{"formula": "zinc-blende ZnS", "sg": "F-43m", "case": "Ba on Zn's site", "xc": "DD-RSH-CAM", "remark": "a charge may not be stable", "(2+/+) thermodynamic transition level above the valence band edge [eV]": 0.61, "(2+/+) thermodynamic transition level below the conduction band edge [eV]": 3.49, "(+/0) thermodynamic transition level above the valence band edge [eV]": 0.69, "(+/0) thermodynamic transition level below the conduction band edge [eV]": 3.40}
{"formula": "cubic Dy2O3", "case": "Be_Dy, on the 8a site with 6 O neighbours at a mean 2.28 Å", "xc": "r2SCAN with HSE06 band edges", "remark": "the host's gap may be too narrow; the carriers probably lie mostly on the host's atoms; this method missed its lab check; 4f levels left out", "(3+/2+) thermodynamic transition level above the valence band edge [eV]": 0.73, "(3+/2+) thermodynamic transition level below the conduction band edge [eV]": 4.72}
{"formula": "anatase TiO2", "sg": "I41/amd", "case": "Zn_Ti, net spin 2 μB at charge +2 and 1 μB at charge +1", "xc": "DD-r2SCAN", "remark": "the same atoms are lower as another defect; the host itself traps this carrier about as well", "(2+/+) thermodynamic transition level above the valence band edge [eV]": 0.79, "(2+/+) thermodynamic transition level below the conduction band edge [eV]": 3.18}
{"formula": "zinc-blende GaAs", "sg": "F-43m", "case": "Au_i, net spin 1 μB at charge 0 and 0 μB at charge -1, in a metastable form at charge -1", "xc": "HSE06 hybrid DFT", "remark": "one charge is never the lowest (negative U)", "(0/-) thermodynamic transition level above the valence band edge [eV]": 1.05, "(0/-) thermodynamic transition level below the conduction band edge [eV]": 0.30}
{"formula": "P substituting for O in free-standing monolayer BiOCl", "xc": "dielectric-dependent range-separated hybrid r2SCAN", "remark": "one charge is never the lowest in HSE06 (negative U); such values missed their lab check", "(+/0) thermodynamic transition level above the valence band edge [eV]": 3.68, "(+/0) thermodynamic transition level below the conduction band edge [eV]": 1.25, "(+1/0) charge transition level relative to the vacuum level [eV]": -5.13, "(0/-) thermodynamic transition level above the valence band edge [eV]": 2.16, "(0/-) thermodynamic transition level below the conduction band edge [eV]": 2.77, "(0/-1) charge transition level relative to the vacuum level [eV]": -6.64}
{"formula": "diamond cubic Si", "sg": "Fd-3m", "case": "Ge on Si's site next to interstitial Si, net spin 0 μB at charge +2 and 1 μB at charge +1", "xc": "HISS", "remark": "one charge is never the lowest (negative U); this method missed its lab check", "(2+/+) thermodynamic transition level above the valence band edge [eV]": 0.87, "(2+/+) thermodynamic transition level below the conduction band edge [eV]": 0.55}
{"formula": "hexagonal GeO2", "case": "Al_Ge, net spin 2 μB at charge +1 and 1 μB at charge 0, in a metastable form at charge 0", "xc": "HISS", "remark": "this method missed its lab check", "(+/0) thermodynamic transition level above the valence band edge [eV]": 1.23, "(+/0) thermodynamic transition level below the conduction band edge [eV]": 5.68}
{"formula": "HfZrO4", "sg": "Pc", "case": "Sc_Hf–Y_Zr pair, an ordered alloy, in its lowest form at each charge", "xc": "DD-r2SCAN", "remark": "the pair may not be bound; not checked against measurements", "(0/2-) thermodynamic transition level above the valence band edge [eV]": 1.29, "pressure coefficient of the (0/-2) charge transition level with respect to the valence band edge [meV/GPa]": -8, "d(EC − ET)/dp, 0/-2 level [meV/GPa]": 22}
{"formula": "Zr on Pt's site in free-standing monolayer 1T-PtSe2", "xc": "r2SCAN+rVV10", "remark": "such values missed their lab check", "(+/0) thermodynamic transition level above the valence band edge [eV]": -0.15, "(+/0) thermodynamic transition level below the conduction band edge [eV]": 1.72, "(+1/0) charge transition level relative to the vacuum level [eV]": -6.10, "(0/-) thermodynamic transition level above the valence band edge [eV]": 1.84, "(0/-) thermodynamic transition level below the conduction band edge [eV]": -0.26, "(0/-1) charge transition level relative to the vacuum level [eV]": -4.11}
{"formula": "corundum (Al2O3)", "case": "F_O–Hf_Al pair, in its lowest form at each charge", "xc": "DD-r2SCAN", "remark": "its two charges lie on unlike sites or axes; not checked against measurements", "(+/0) thermodynamic transition level above the valence band edge [eV]": 7.78, "pressure coefficient of the (+1/0) charge transition level with respect to the valence band edge [meV/GPa]": 28, "d(EC − ET)/dp, +1/0 level [meV/GPa]": 23}
{"formula": "substitutional defect Lu_W in an unsupported 2H-WS2 sheet one monolayer thick", "xc": "HSE06 hybrid DFT", "remark": "such values missed their lab check", "(+/0) thermodynamic transition level above the valence band edge [eV]": -0.04, "(+/0) thermodynamic transition level below the conduction band edge [eV]": 2.40, "(+1/0) charge transition level relative to the vacuum level [eV]": -6.15, "(0/-) thermodynamic transition level above the valence band edge [eV]": 0.99, "(0/-) thermodynamic transition level below the conduction band edge [eV]": 1.37, "(0/-1) charge transition level relative to the vacuum level [eV]": -5.12}
{"formula": "zinc-blende GaP", "case": "Br_P", "xc": "r2SCAN with HSE06 band edges", "(2+/+) thermodynamic transition level above the valence band edge [eV]": 1.55, "(2+/+) thermodynamic transition level below the conduction band edge [eV]": 0.70, "(+/0) thermodynamic transition level above the valence band edge [eV]": 1.90, "(+/0) thermodynamic transition level below the conduction band edge [eV]": 0.36}
{"formula": "alpha-quartz SiO2", "case": "F_O–V_O pair, net spin 1 μB at charge 0 and 0 μB at charge -1, in a metastable form at charge -1", "xc": "HSE06 hybrid DFT", "(0/-) thermodynamic transition level above the valence band edge [eV]": 6.16, "(0/-) thermodynamic transition level below the conduction band edge [eV]": 1.66}
{"formula": "wurtzite AlN", "sg": "P63mc", "case": "Mn_Al, net spin 2 μB at charge +2 and 3 μB at charge +1", "xc": "r2SCAN meta-GGA", "remark": "this method missed its lab check", "(2+/+) thermodynamic transition level above the valence band edge [eV]": 0.60, "(2+/+) thermodynamic transition level below the conduction band edge [eV]": 4.30}
{"formula": "Al4Sb3As", "sg": "P-43m", "case": "Ta_i, an ordered alloy", "xc": "r2SCAN+rVV10 with HSE06 band edges", "remark": "a lower state may be missing; spin-orbit coupling matters here, and is left out; less sure for a partly filled d or f shell", "(2+/+) thermodynamic transition level above the valence band edge [eV]": 0.83, "(2+/+) thermodynamic transition level below the conduction band edge [eV]": 0.60, "(+/0) thermodynamic transition level above the valence band edge [eV]": 1.20, "(+/0) thermodynamic transition level below the conduction band edge [eV]": 0.22}
{"formula": "monoclinic HfO2", "sg": "P21/c", "case": "Ba on Hf's site next to a vacancy of O, in its lowest form at each charge", "xc": "DD-r2SCAN", "remark": "not checked against measurements", "(-/2-) thermodynamic transition level above the valence band edge [eV]": 5.73, "pressure coefficient of the (-1/-2) charge transition level with respect to the valence band edge [meV/GPa]": 22, "d(EC − ET)/dp, -1/-2 level [meV/GPa]": -14}
{"formula": "anosovite-type Ta3N5", "case": "K_Ta, on the 8f site with 6 N neighbours at a mean 2.09 Å", "xc": "DD-RSH-CAM", "(2+/2-) thermodynamic transition level above the valence band edge [eV]": 1.48, "(2+/2-) thermodynamic transition level below the conduction band edge [eV]": 0.83, "(2-/4-) thermodynamic transition level above the valence band edge [eV]": 2.00, "(2-/4-) thermodynamic transition level below the conduction band edge [eV]": 0.31}
{"formula": "InAlP2", "sg": "P-4m2", "case": "C_Al", "xc": "G0W0 from r2SCAN + r2SCAN relaxation energies", "remark": "not converged with the cell's size; not checked against measurements", "(+/0) thermodynamic transition level above the valence band edge [eV]": 1.42, "(0/-) thermodynamic transition level above the valence band edge [eV]": 1.62}
{"formula": "tellurobismuthite (Bi2Te3)", "case": "In_Bi", "xc": "G0W0 from r2SCAN + r2SCAN+rVV10 relaxation energies", "remark": "spin-orbit coupling matters here, and is left out; a charge may not be stable; not converged with the cell's size; not checked against measurements", "(0/-) thermodynamic transition level above the valence band edge [eV]": 0.81}
{"formula": "zinc-blende ZnTe", "case": "Ni_Zn, net spin 2 μB at charge 0 and 1 μB at charge -1", "xc": "r2SCAN meta-GGA", "remark": "this method missed its lab check", "(0/-) thermodynamic transition level above the valence band edge [eV]": 0.89, "(0/-) thermodynamic transition level below the conduction band edge [eV]": 0.91}
{"formula": "MgZnSe2", "sg": "P-4m2", "case": "Br on Se's site, an ordered alloy", "xc": "HSE06 + a hydrogenic model with r2SCAN's band mass", "remark": "the host's gap may be too narrow; this method missed its lab check", "(+/0) thermodynamic transition level above the valence band edge [eV]": 2.90, "(+/0) thermodynamic transition level below the conduction band edge [eV]": 0.04}
{"formula": "Al substituting for Se in free-standing monolayer InSe", "xc": "dielectric-dependent range-separated hybrid r2SCAN", "remark": "the defect holds the carrier little better than the perfect sheet does; the same atoms are lower as another defect; such values missed their lab check", "(2+/+) thermodynamic transition level above the valence band edge [eV]": 0.24, "(2+/+) thermodynamic transition level below the conduction band edge [eV]": 2.94, "(+2/+1) charge transition level relative to the vacuum level [eV]": -6.71}
{"formula": "interstitial oxygen in amorphous indium gallium zinc oxide (In:Ga:Zn = 3:2:1)", "case": "at a site where it rests at charge 0 as a peroxide ion, with O bonded to In at 2.13 Å, In at 2.27 Å, and O bonded to In at 2.23 Å, In at 2.25 Å, In at 2.34 Å", "xc": "r2SCAN meta-GGA", "remark": "a learned potential made the glass; not checked against measurements, and a related check on crystals missed; a single hole may be bound too weakly; one site in one model", "(0/-) thermodynamic transition level above the valence band edge [eV]": 0.57, "(-/2-) thermodynamic transition level above the valence band edge [eV]": 0.37}
{"formula": "added Ti atom in a-HfO2", "case": "mean over cells' lowest sites", "xc": "HSE06 on r2SCAN geometries", "remark": "not checked against measurements; a learned potential made the glass", "(4+/3+) thermodynamic transition level above the valence band edge [eV]": 3.34}
{"formula": "amorphous indium zinc oxide (In:Zn = 5:1 in atomic ratio) with interstitial oxygen", "case": "at a site where it rests at charge 0 as a peroxide ion, with O bonded to In at 2.19 Å, In at 2.20 Å, In at 2.64 Å, and O bonded to In at 2.13 Å, In at 2.29 Å", "xc": "HSE06 (relaxed in HSE06)", "remark": "a learned potential made the glass; not checked against measurements, and a related check on crystals missed; one site in one model; includes a lasting rearrangement of the glass", "(0/2-) thermodynamic transition level above the valence band edge [eV]": 1.41}
{"formula": "rhombohedral BaTiO3", "sg": "R3m", "case": "N_O", "xc": "G0W0 from r2SCAN + r2SCAN relaxation energies", "remark": "the host's gap is unsure; not converged with the cell's size; not checked against measurements", "(4+/3+) thermodynamic transition level above the valence band edge [eV]": 0.90}
{"formula": "added Ru atom in a-WO3", "case": "mean over cells' lowest sites", "xc": "PBEsol on r2SCAN geometries", "remark": "not checked against measurements; a learned potential made the glass; charge or spin leaves the guest in some cells; this method may prefer other sites", "(2+/+) thermodynamic transition level above the valence band edge [eV]": 2.15}
{"formula": "B-Ta2O5", "case": "Co_i", "xc": "HSE06 hybrid DFT", "remark": "a lower state may be missing; less sure for a partly filled d or f shell; the host's gap is unsure; this method missed its lab check", "(4+/3+) thermodynamic transition level above the valence band edge [eV]": 0.56, "(4+/3+) thermodynamic transition level below the conduction band edge [eV]": 4.19, "(3+/2+) thermodynamic transition level above the valence band edge [eV]": 1.59, "(3+/2+) thermodynamic transition level below the conduction band edge [eV]": 3.16, "(2+/+) thermodynamic transition level above the valence band edge [eV]": 3.78, "(2+/+) thermodynamic transition level below the conduction band edge [eV]": 0.97}
{"formula": "cubic Sc2O3", "sg": "Ia-3", "case": "Ag_Sc, on the 8a site with 6 O neighbours at a mean 2.12 Å", "xc": "DD-RSH-CAM", "remark": "less sure for a partly filled d or f shell; the host's gap may be too wide", "(0/-) thermodynamic transition level above the valence band edge [eV]": 2.54, "(0/-) thermodynamic transition level below the conduction band edge [eV]": 4.74, "(-/2-) thermodynamic transition level above the valence band edge [eV]": 3.38, "(-/2-) thermodynamic transition level below the conduction band edge [eV]": 3.89}
{"formula": "cubic SrTiO3", "sg": "Pm-3m", "case": "Er_Ti", "xc": "HSE06 hybrid DFT", "remark": "the host's gap is unsure; set by a bond between the host's own atoms, which hardly bind the guest; not checked against measurements; 4f levels left out", "(+/-) thermodynamic transition level above the valence band edge [eV]": 0.60, "(+/-) thermodynamic transition level below the conduction band edge [eV]": 2.73}
{"formula": "rutile SnO2", "case": "Pd_Sn, net spin 0 μB at charge 0 and 1 μB at charge -1", "xc": "HISS", "remark": "this method missed its lab check", "(0/-) thermodynamic transition level above the valence band edge [eV]": 3.14, "(0/-) thermodynamic transition level below the conduction band edge [eV]": 0.91}
{"formula": "diamond-cubic Ge", "sg": "Fd-3m", "case": "Bi on Ge's site next to Bi on Ge's site, in its lowest form at each charge", "xc": "HSE06 hybrid DFT", "remark": "the pair may not be bound", "(2+/0) thermodynamic transition level above the valence band edge [eV]": 0.43, "pressure coefficient of the (+2/0) charge transition level with respect to the valence band edge [meV/GPa]": -12, "d(EC − ET)/dp, +2/0 level [meV/GPa]": 62}